At the r²SCAN+rVV10 level, SrAs in Pbca shows an electron mass (along c) of 0.34 m_e, an electron mass (along a) of 0.35 m_e and an electron mass (along b) of 0.73 m_e. According to r²SCAN, Rb2Au2Pb in C2/c, #15 has a plasma frequency of 1.94 eV, a rms Fermi velocity of 4.87 ×10⁵ m/s, a resistivity times mean free path of 66.1 ×10⁻¹⁶ Ω m², a lowest plasma frequency of 1.66 eV, a highest plasma frequency of 2.33 eV and a resistivity times mean free path along best axis of 50.7 ×10⁻¹⁶ Ω m². According to r²SCAN + spin-orbit coupling, Sr2P7I in P213, #198 has a valence spin splitting of 12 meV and a conduction spin splitting of 0.00 meV. According to r²SCAN+rVV10, C12H24N3O12Tb in R3, #146 has an electrons per atom (filled shells, N 2p) of 3.7, a band centre from the valence band top (filled shells, N 2p) of -4.72 eV, an electrons per atom (filled shells, H 1s) of 0.6, a band centre from the valence band top (filled shells, H 1s) of -5.12 eV, an electrons per atom (filled shells, Tb 5d) of 1.1 and a band centre from the valence band top (filled shells, Tb 5d) of -3.42 eV. According to r²SCAN, Mg14ZnBi in Amm2 has a volume of 22.5 Å³ per atom. According to r²SCAN+rVV10 shifted to the HSE06 gap, CuC2S2O6F6 in P-1 has a refractive index at 589 nm (at 33° from c) of 1.50, a refractive index at 589 nm (at 55° from b) of 1.56 and a refractive index at 589 nm (at 21° from a) of 1.59. According to r²SCAN, IrPSe in P21/c, #14 has a computed least direct gap with spin-orbit coupling of 1.68 eV. According to r²SCAN+rVV10, Na3CeY3Se8 in R-3m, #166 has a formation energy of -1.94 eV per atom. At the r²SCAN+rVV10 level, RhIrTe4 in P2/m, #10 (remark: metallic, and in good metals electrons carry most of the heat) shows a bulk over shear modulus of 2.39, a longitudinal sound speed of 3.21 km/s, a transverse sound speed of 1.67 km/s, a mean sound speed of 1.86 km/s, a Debye temperature of 192 K and a minimum lattice thermal conductivity of 0.44 W/(m K). According to HSE06, KSr2ScCl8 in P2/m, #10 has a computed least direct gap of 5.33 eV and a computed band gap with spin-orbit coupling of 5.29 eV. According to r²SCAN+U, CuMnPtO6 in C2/c, #15 has a states at the Fermi level of 0.25 per eV per atom. According to r²SCAN+rVV10, Y4GaTeSe2 in P2/m, #10 has a unscreened plasma energy of free electrons of 3.51 eV, a least unscreened plasma energy over polarisations of 3.07 eV, a lowest plasmon of 15.96 eV, a sunlight absorbed by an opaque piece of 57 %, a daylight through a 10 nm film of 49 % and a width of hyperbolic range of 0.00 eV. At the r²SCAN+U level, Na2Mn(SO4)2 in C2/c, #15 shows an energy above hull of 1 meV/atom and a density of 3.07 g/cm³. According to r²SCAN+U, Mg2TaWO6 in R3 has a hole mass (in the ab plane) of 18 m_e and a hole mass (along c) of 40 m_e. According to r²SCAN, Li2PuN2 in P-3m1 has a mean Bader basin volume (Li) of 3.2 Å³, a mean Bader basin volume (Pu) of 16.8 Å³ and a mean Bader basin volume (N) of 17.4 Å³. At the r²SCAN level, WCrRuPt in Pmmm shows an electrons per atom (filled shells, W 5d) of 4.8, a band centre from the Fermi level (filled shells, W 5d) of -3.25 eV, an electrons per atom (filled shells, Cr 3d) of 5.0, a band centre from the Fermi level (filled shells, Cr 3d) of -2.17 eV, an electrons per atom (filled shells, Ru 4d) of 7.3 and a band centre from the Fermi level (filled shells, Ru 4d) of -2.99 eV. According to r²SCAN, Fe3NiAs8 in P2/m, #10 has a plasma frequency of 2.53 eV, a rms Fermi velocity of 4.23 ×10⁵ m/s, a resistivity times mean free path of 33.6 ×10⁻¹⁶ Ω m², a lowest plasma frequency of 1.18 eV, a highest plasma frequency of 3.97 eV and a resistivity times mean free path along best axis of 13.8 ×10⁻¹⁶ Ω m². At the r²SCAN level, YMg3Zn in P21/m shows a nearest neighbours (Mg–Zn) of 2.74 Å and a nearest neighbours (Y–Zn) of 3.01 Å. According to r²SCAN, Mn4AlSnC2 in P-6m2, #187 has a volume of 12.4 Å³ per atom. At the r²SCAN level, CuAu8Ge2 in C2/m, #12 shows a states at Fermi level with spin-orbit coupling of 0.31 per eV per atom. At the GW (G₀W₀@r²SCAN) level, MgAl2Se4 in R-3m, #166 shows a computed least direct gap of 2.87 eV, a quasiparticle weight at valence top of 0.79, a quasiparticle weight at conduction bottom of 0.81, a computed band gap with spin-orbit coupling of 2.74 eV and a computed least direct gap with spin-orbit coupling of 2.74 eV. According to r²SCAN+rVV10, PNH3F5 in P21/c has an electrons per atom (filled shells, F 2p) of 5.6 and a band centre from the valence band top (filled shells, F 2p) of -2.06 eV. According to r²SCAN, Y6Al2Bi in Immm, #71 has a formation energy of -0.43 eV per atom. According to r²SCAN+U, Mo2(PO4)(P2O7) in C2, #5 has a bulk modulus of 80 GPa.